Calculated properties

Task: estimate the ωB97M-V/SMD//B3LYP-D4 with no outer waters result for the aqueous conversion of [In(SO4)(OH)(H2O)4] (octahedral, singlet, ligand bound by 1 sulfuryl O) to [In(SO4)(OH)(H2O)5] (pentagonal bipyramidal, singlet, ligand bound by 1 sulfuryl O) (balanced by liquid water; ligand, in any protonation state: sulfate) (remark: not checked against measurements).
Answer: standard Gibbs free energy change at 25 °C 23.5 kJ mol⁻¹

Q: What does r2SCAN-D4/SMD//B3LYP-D4 with no outer waters give for the aqueous conversion of [Ti(C2H7O7P2)(OH)(H2O)3]²⁺ (octahedral, singlet, ligand bound by 2 phosphoryl O, protonated at alcohol O and phosphoryl O ×3) to [Ti(C2H6O7P2)(H2O)5]²⁺ (pentagonal bipyramidal, singlet, ligand bound by 2 phosphoryl O, protonated at alcohol O and phosphoryl O ×2) (balanced by liquid water; ligand, in any protonation state: 1-hydroxyethane-1,1-diphosphonate) (remark: not checked against measurements)?
A: The standard Gibbs free energy change at 25 °C is 37.4 kJ mol⁻¹.